We ran r2SCAN-L on cubic ReFe$_2$Al (space group F$\bar{4}$3m) and found that its net magnetic moment μ is 1.0 μB per atom.